First-principles data

| crystal | system | method | remark | result |
|---|---|---|---|---|
| Al–N bond cleavage in AlCl2(H2O)-NHAl(OH)2(H2O) (a cluster model of AlN) by F⁻ in aqueous solution | 3 additional explicit H₂O, etchant at 1 mol L⁻¹, path starting with binding of the new group at the metal center | ωB97M-V/SMD//B3LYP-D4 | this method missed its lab check; the change with temperature is unreliable; the metal has fewer neighbors than in many solids, so may react far more easily than its film; the metal may hold too few waters; ωB97M-V's barriers on metals are below measured ones; forms with a further bridge, which can be much lower, were left out | activation free energy at 80 °C (largest rise from the reactants or any earlier minimum) 57.6 kJ mol⁻¹; log₁₀(k_TST/s⁻¹) per bond (80 °C, [etchant] = 1 M) 4.4 |
| oxidation of Si(OH)3-H at the Si-H bond by aqueous H2O2 in the presence of NH3 | stepwise oxidation mechanism, with 3 additional explicit waters, etchant as a preformed complex at 1 M | ωB97M-V/SMD//B3LYP-D4 | this method missed its lab check; the change with temperature is unreliable; probably too high, as this functional overestimates saddles with a long O-O bond | activation free energy at 80 °C (largest rise from the reactants or any earlier minimum) 96.9 kJ mol⁻¹; base-10 logarithm of the per-bond Eyring rate in s⁻¹ at 80 °C and a pre-associated etchant concentration of 1 mol L⁻¹ -1.5 |
| the aqueous cleavage of the Si-Si bond of SiF-Si across the dimer of a nine-atom cage cut from Si(100) and capped with H (a cluster model of silicon) by water | 3 further explicit waters, in pure water, associative path | ωB97M-V/SMD//B3LYP-D4 | this method missed its lab check; the change with temperature is unreliable | activation free energy at 80 °C (largest rise from the reactants or any earlier minimum) 86.4 kJ mol⁻¹; log10 k (Eyring, per bond, k in s⁻¹, 80 °C, pure water) 0.1; activation free energy at 160 °C (largest rise from the reactants or any earlier minimum) 100.8 kJ mol⁻¹; log10 k (Eyring, per bond, k in s⁻¹, 160 °C, pure water) 0.8 |
| In–N bond breaking in InCl2(H2O)-NHIn(OH)2(H2O) (InN model cluster) by H2O2(aq) with its O–O bond retained | 3 additional explicit H₂O, etchant at 1 mol L⁻¹, path starting with binding of the new group at the metal center | ωB97M-V/SMD//B3LYP-D4 | this method missed its lab check; the change with temperature is unreliable; the metal has fewer neighbors than in many solids, so may react far more easily than its film; the metal may hold too few waters; ωB97M-V's barriers on metals are below measured ones; forms with a further bridge, which can be much lower, were left out | activation free energy at 80 °C (largest rise from the reactants or any earlier minimum) 62.1 kJ mol⁻¹; log₁₀(k_TST/s⁻¹) per bond (80 °C, [etchant] = 1 M) 3.7 |
| hydrolysis of the B-O bond in B(OH)2-OSi(OH)3 (a borosilicate glass cluster model) by water in aqueous solution | neat H₂O, associative path, 6 added explicit H₂O | ωB97M-V/SMD//B3LYP-D4 | this method missed its lab check; the change with temperature is unreliable | activation free energy at 80 °C (largest rise from the reactants or any earlier minimum) 53.5 kJ mol⁻¹; log10 k (Eyring, per bond, k in s⁻¹, 80 °C, pure water) 5.0; activation free energy at 160 °C (largest rise from the reactants or any earlier minimum) 70.8 kJ mol⁻¹; log10 k (Eyring, per bond, k in s⁻¹, 160 °C, pure water) 4.4 |
| aqueous cleavage of the Si-O bond of Si(C2H5)(CH3)2-OSiH3 (a cluster model of a silylated oxide or low-k film) by HF | 3 extra explicit H2O, [etchant] = 1 M, direct route, no adduct | ωB97M-V/SMD//B3LYP-D4 | this method missed its lab check; the change with temperature is unreliable | activation free energy at 80 °C (largest rise from the reactants or any earlier minimum) 116.2 kJ mol⁻¹; log₁₀(k_TST/s⁻¹) per bond (80 °C, [etchant] = 1 M) -4.3 |
| the aqueous cleavage of the Ta-O bond of TaO(OH)2-OTaO(OH)2 (a cluster model of Ta2O5) by H3PO4 | 6 further explicit waters, etchant at 1 mol/L, a path on which the metal first binds the new group | ωB97M-V/SMD//B3LYP-D4 | this method missed its lab check; the change with temperature is unreliable; the metal has fewer neighbors than in many solids, so may react far more easily than its film; the metal may hold too few waters; ωB97M-V's barriers on metals are below measured ones; forms with a further bridge, which can be much lower, were left out | activation free energy at 80 °C (largest rise from the reactants or any earlier minimum) 67.6 kJ mol⁻¹; log₁₀(k_TST/s⁻¹) per bond (80 °C, [etchant] = 1 M) 2.9; activation free energy at 160 °C (largest rise from the reactants or any earlier minimum) 68.9 kJ mol⁻¹; log₁₀(k_TST/s⁻¹) per bond (160 °C, [etchant] = 1 M) 4.6 |
| aqueous-phase oxidation of the silicon–germanium bond in SiH(OH)2-GeH3 (a model cluster for SiGe) using H2O2 as the oxidant along with HF | stepwise oxidation mechanism, with 3 additional explicit waters, etchant as a preformed complex at 1 M | ωB97M-V/SMD//B3LYP-D4 | this method missed its lab check; the change with temperature is unreliable; ωB97M-V's barriers for Ge and SiGe are far above those from measured etch rates | activation free energy at 80 °C (largest rise from the reactants or any earlier minimum) 94.5 kJ mol⁻¹; base-10 logarithm of the per-bond Eyring rate in s⁻¹ at 80 °C and a pre-associated etchant concentration of 1 mol L⁻¹ -1.1 |
| aqueous cleavage of the Si-O bond of Si(OH)2-O in the ring Si(OH)2O(SiH2O)3 (a cluster model of SiO2) by H2PO4⁻ | microsolvated by 3 extra waters, 1 mol/L etchant, associative route | ωB97M-V/SMD//B3LYP-D4 | this method missed its lab check; the change with temperature is unreliable | activation free energy at 80 °C (largest rise from the reactants or any earlier minimum) 81.0 kJ mol⁻¹; log₁₀(k_TST/s⁻¹) per bond (80 °C, [etchant] = 1 M) 0.9; activation free energy at 160 °C (largest rise from the reactants or any earlier minimum) 99.1 kJ mol⁻¹; log₁₀(k_TST/s⁻¹) per bond (160 °C, [etchant] = 1 M) 1.0 |
| Si–O bond cleavage in Si(OSiH3)F2-OSiH3 (a cluster model of SiO2) by F⁻ in aqueous solution | microsolvated by 2 extra waters, 1 mol/L etchant, associative route | ωB97M-V/SMD//B3LYP-D4 | this method missed its lab check; the change with temperature is unreliable | activation free energy at 80 °C (largest rise from the reactants or any earlier minimum) 67.9 kJ mol⁻¹; log₁₀(k_TST/s⁻¹) per bond (80 °C, [etchant] = 1 M) 2.8 |
| the aqueous oxidation of the Si-Si bond of Si(NH2)3-SiH3 (a cluster model of silicon-rich nitride) by H2O2 | 3 further explicit waters, etchant at 1 mol/L, multistep oxidation | ωB97M-V/SMD//B3LYP-D4 | this method missed its lab check; the change with temperature is unreliable | activation free energy at 80 °C (largest rise from the reactants or any earlier minimum) 58.8 kJ mol⁻¹; log₁₀(k_TST/s⁻¹) per bond (80 °C, [etchant] = 1 M) 4.2 |
| the aqueous oxidation of the Si-H bond of Si(SiH3)F2-H (a cluster model of silicon) by H2O2 with F⁻ | 3 further explicit waters, etchant at 1 mol/L, its parts already together, multistep oxidation | ωB97M-V/SMD//B3LYP-D4 | this method missed its lab check; the change with temperature is unreliable | largest free energy barrier at 80 °C measured from the reactants or any preceding on- or off-pathway minimum 84.9 kJ mol⁻¹; base-10 logarithm of the per-bond Eyring rate in s⁻¹ at 80 °C and a pre-associated etchant concentration of 1 mol L⁻¹ 0.3 |
| the aqueous cleavage of the Ga-As bond of Ga(OH)2(H2O)-AsH2 (a cluster model of GaAs) by HF | no further explicit waters, etchant at 1 mol/L, a path on which the metal first binds the new group | ωB97M-V/SMD//B3LYP-D4 | this method missed its lab check; the change with temperature is unreliable; the metal has fewer neighbors than in many solids, so may react far more easily than its film; the metal may hold too few waters; ωB97M-V's barriers on metals are below measured ones | activation free energy at 80 °C (largest rise from the reactants or any earlier minimum) 88.7 kJ mol⁻¹; log₁₀(k_TST/s⁻¹) per bond (80 °C, [etchant] = 1 M) -0.3 |
| Si(NH2)3-NH2 + NH3 reaction in water (Si–N bond breaking, silicon nitride cluster model) | microsolvated by 3 extra waters, 1 mol/L etchant, associative route | ωB97M-V/SMD//B3LYP-D4 | this method missed its lab check; the change with temperature is unreliable; ωB97M-V's Si-N barriers are far below those from measured etch rates | activation free energy at 80 °C (largest rise from the reactants or any earlier minimum) 84.3 kJ mol⁻¹; log₁₀(k_TST/s⁻¹) per bond (80 °C, [etchant] = 1 M) 0.4 |
| Ti-O hydrolysis step in acidic wet etching of TiO2 (modeled by the Ti(OH)3-OTi(OH)3 cluster) with aqueous H3O⁺ | hydrolysis in 1 M etchant with 2 extra explicit solvent waters | ωB97M-V/SMD//B3LYP-D4 | this method missed its lab check; the change with temperature is unreliable; the metal has fewer neighbors than in many solids, so may react far more easily than its film; the metal may hold too few waters; ωB97M-V's barriers on metals are below measured ones; forms with a further bridge, which can be much lower, were left out | activation free energy at 80 °C (largest rise from the reactants or any earlier minimum) 32.1 kJ mol⁻¹; log₁₀(k_TST/s⁻¹) per bond (80 °C, [etchant] = 1 M) 8.1; activation free energy at 160 °C (largest rise from the reactants or any earlier minimum) 32.5 kJ mol⁻¹; log₁₀(k_TST/s⁻¹) per bond (160 °C, [etchant] = 1 M) 9.0 |
| the aqueous cleavage of the Si-O bond of Si(OH)3-OC2H5 (a cluster model of deposited SiO2) by OH⁻ | 3 further explicit waters, etchant at 1 mol/L, associative path | ωB97M-V/SMD//B3LYP-D4 | this method missed its lab check; the change with temperature is unreliable | activation free energy at 80 °C (largest rise from the reactants or any earlier minimum) 51.2 kJ mol⁻¹; log₁₀(k_TST/s⁻¹) per bond (80 °C, [etchant] = 1 M) 5.3 |